crystal & space group & theory & remark & result \\
\hline
molybdenum boride Mo2B3 & Cmcm & r²SCAN+SOC & - & electronic density of states near the Fermi level (within about 0.4 eV) 0.406 states/eV per atom \\
cesium bismuth telluride CsBiTe2 & R3m & r2SCAN & doubtful & hole conductivity effective mass (directional harmonic mean) 1.867 m₀ \\
L12 Pt3Ag & Pm-3m & PBEsol & - & computed electronic band gap 0.00 eV \\
SnCdTe2 & P63mc & r²SCAN+rVV10 & - & formation energy -0.23 eV/atom \\